Compound & System & Theory & Remark & IR intensity per cell with the field normal to the surface [km/mol] \\
\hline
(101) surface of α-cristobalite SiO$_2$ with 4.9 Q³ silanols/nm² & band of the O-H stretch of weakly hydrogen-bonded OH bonded to Si (the 3rd highest in wavenumber of 3 such; one mode per cell) at the reacting site after the step O-H* + HfI4 → O-HfI3* + HI, A$_{cell}$ = 1.6 nm² & r2SCAN+rVV10 & not checked against measurements; the product may have lower forms & 120 \\